We ran r2SCAN with a full core hole on a hydroxyl's O at interstitial H (charge +1) in low-density amorphous InGaZnO$_4$ (4.75 g/cm³) (remark: such values missed their lab check; a learned potential made the glass; some sites aren't minima in HSE06; some sites include a lasting rearrangement of the glass) and found that its onset energy E$_{onset}$ of the O K absorption edge at 0.25 Mb (average of 33 site values, 1 eV broadening, calibrated against the measured ZnO peak) is 533.41 eV, its minimum O K-edge absorption onset over 33 sites (cross-section threshold 0.25 Mb, 1 eV broadening, calibrated to the measured ZnO peak) is 532.27 eV, its maximum O K-edge absorption onset over 33 sites (cross-section threshold 0.25 Mb, 1 eV broadening, calibrated to the measured ZnO peak) is 534.17 eV, its 1σ scatter of the O K-edge XAS onset over 33 sites is 0.40 eV, its O K-edge absorption onset averaged over the 4 sites bonded to 1 Ga and 1 Zn (0.25 Mb threshold, 1 eV broadening, calibrated to the measured ZnO peak) is 533.57 eV and its photon energy at which the O K-edge absorption cross-section rises to 0.25 Mb (mean of the 4 sites where the absorber is bonded to 2 In, 1 eV broadening, calibrated on the experimental ZnO peak) is 532.83 eV.